compound & symmetry & case & method & remark & result \\
\hline
tetragonal AuLaO & P4/nmm & - & r2SCAN + SOC & The undoped crystal's own electrons and holes change the coefficient by 10 μV/K or more up to 10¹⁹ per cm³ at 600 K and up to 10²⁰ at 900 K, and the second set's often at heavier doping and lower temperature too. Those values, of which some even have their sign reversed, hang on the gap, and on giving electrons and holes the same relaxation time. r2SCAN usually makes a gap too narrow. HSE06 gives these bands a gap of 0.34 eV & Seebeck coefficient S of the undoped material at 300 K -267 μV/K; Seebeck coefficient S of the undoped material at 600 K -198 μV/K; Seebeck coefficient S of the undoped material at 900 K -155 μV/K \\
monoclinic MnF4 & P21/c & temperature: 300 K & r2SCAN+U+rVV10 & - & phonon thermal conductivity 2.2 W/mK; isotope-pure lattice thermal conductivity (LTC) 2.2 W/mK; lattice thermal conductivity κL for 100 nm grains 1.8 W/mK; lattice component of thermal diffusivity 0.79 mm²/s; isochoric volumetric heat capacity 2.74 MJ/(m³ K); heat-capacity-weighted anharmonic phonon linewidth as a percentage of frequency 2.2 \\
CaMg5S6 & C2/m & - & r2SCAN meta-GGA & without LO-TO splitting & highest phonon wavenumber at q = 0 (without LO–TO splitting) 350 1/cm \\
trigonal BaSiTeO6 & P312 & - & r2SCAN meta-GGA & signs depend on the cell's orientation & electronic part of the linear electro-optic coefficient r22 1.07 pm/V; electronic part of the linear electro-optic coefficient r41 0.00 pm/V \\